Calculations on a (0001) slab of rhombohedral Ni3Se2 (t_film = 19.0 Å) with DFT-HSE06 yield a theoretical band gap of 0.00 eV.

With DFT-r2SCAN, we obtain for a neutral C vacancy in GaTi3C [No. 221] (40-atom supercell) a density of states within about 0.4 eV of the Fermi level of 0.718 states/eV per atom.

Calculations on a Zn-for-In substitution (site 1 of 4) in ordered In0.8Ga0.2P0.4Sb0.6 [No. 1] (sublattice concentration 1/16) with mBEEF (remark: doubtful: it includes the strain energy of another functional's geometry) yield a substitution energy of 0.44 eV.

Calculations on a (100) slab of FeMnBaP2 [No. 119] (t_film = 7.6 Å) with DFT-r2SCAN yield a mean distance to the nearest neighbour of 2.424 Å, a distance between the film's outermost nuclei of 6.041 Å and a shortest distance between two atoms of 2.165 Å.

Calculations on a sheet of CdAt2 [R-3m] (1 layer) with r2SCAN+D3(BJ) yield a cleavage energy of 0.22 J/m².

With DFT-HSE06, we obtain for a Te-for-I substitution in Sr2RbO6I [No. 148] (sublattice concentration 1/4) a theoretical widest gap near the Fermi level of 3.669 eV, a theoretical gap between filled and empty levels of 0.791 eV, a net spin moment of the cell of 1 μB and a largest spin moment on one atom of 0.168 μB.

Calculations on Ag substituting for Ti (site 2 of 3) in Ti3WAl2C2 [P3m1] (1 in 12) with r2SCAN+SOC yield a density of states within about 0.4 eV of the Fermi level of 0.433 states/eV per atom.

Calculations on In2CaTe3S [No. 5] with GAM (remark: doubtful) yield a mean electron mass of 0.32 electron masses.